Computed values

Crystal & Symmetry & Case & Method & Remark & Result \\
\hline
monoclinic HfO$_{2}$ & P2$_{1}$/c & Zr-on-Hf substitution adjacent to interstitial Cu (Zr$_{\mathrm{Hf}}$–Cu$_{\mathrm{i}}$), charge +3 & DFT (r2SCAN) & - & Bader charge of Hf (one atom 2.7 Å from the defect's centre) 2.67 e; Bader charge of O (one atom 3.0 Å from the defect's centre) -1.16 e; Bader charge of O (one atom 3.1 Å from the defect's centre, the lower in value of 2 sorts there) -1.36 e; Bader charge of O (one atom 3.1 Å from the defect's centre, the higher in value of 2 sorts there) -1.29 e; Bader charge of O (one atom 3.4 Å from the defect's centre) -1.36 e; Bader charge of O (one atom 3.5 Å from the defect's centre) -1.34 e \\
GaN/Si$_{3}$N$_{4}$ heterostructure formed on the polar surfaces of GaN & - & N atom (bonded to 3 Ga at 1.84 to 1.86 Å; 0.0 Å from the defect's centre; 0.8 Å into the GaN from the interface at the N face (000-1) of GaN) at an N dangling bond (backed by three Ga) (charge -1; 0.8 Å into the GaN from the interface at the N face (000-1) of GaN) in a stack & PBEsol ΔSCF on HSE06 geometries & atoms' shifts narrowly missed their lab check; one small model of the interface & core-level N 1s binding-energy shift (relative to the mean line inside the GaN without the defect) -1.54 eV; initial-state part of the N 1s shift (relative to the mean line inside the GaN without the defect) -1.62 eV; final-state (screening) part of the N 1s shift (relative to the mean line inside the GaN without the defect) 0.08 eV \\
rhombohedral perovskite AlLaO$_{3}$ & - & Ti-on-Al substitution (TiAl), charge +1 & DFT (r2SCAN) & such values missed their lab check, which had only other elements & initial-state La 3d binding-energy shift from the perfect crystal (mean over 8 atoms 3.3 Å from the defect's centre) 0.15 eV; initial-state Al 2p binding-energy shift from the perfect crystal (mean over 2 atoms 3.8 Å from the defect's centre) 0.11 eV \\
the reaction IrCp(CO)2* + O* → IrCp(CO)* + CO2* on Ir(111) precovered with 7.4 O per nm² & - & 1.61 nm² cell & RPBE//rev-vdW-DF2 & the barrier may be far too high, as the path may not begin at the reactant's lowest pose; it binds differently on the clean surface; the clean surface's cell may differ in width; the clean surface's value is doubtful & energy of the transition state less that on the clean surface, both relative to the gas 2.53 eV \\